vacuum-separated Hf0.5Zr0.5O2 (011) slab containing 8 cation layers and constructed from the monoclinic structure (space group P21/c), alternately stacked Hf and Zr planes, NH replacing O at a coverage of 3 per 38 Å² cell on each face | r²SCAN+rVV10 (remark: not checked against measurements; sensitive to the arrangement of H) | average bond length of NH bonded to 3 cations on the surface with the lower vacuum level 2.30 Å | mean Bader charge on NH coordinated to 3 cations on the lower-vacuum-level side -1.25 e | average bond length of NH2 bonded to 2 cations on the surface with the lower vacuum level 2.31 Å | mean Bader charge on NH2 coordinated to 2 cations on the lower-vacuum-level side -0.63 e | average M–O_3c bond length at the lower-vacuum-level surface 2.12 Å | avg. O Bader charge (bound to 3 cations, lower-E_vac face) -1.33 e